r2SCAN gives the La-Mg-Sn compound LaMg6Sn2 (C2/m) a magnetic moment of 0.00 μB per atom.

HSE06+D3 gives LiCuGa2Te4 (I-4) a magnetic moment of 0.00 μB per atom.

r2SCAN gives MgPd6In (I4mm) a magnetic moment of 0.00 μB per atom.

r²SCAN+U predicts that Rb2NiO2 (I4/mmm) has a magnetic moment of 0.00 μB per atom.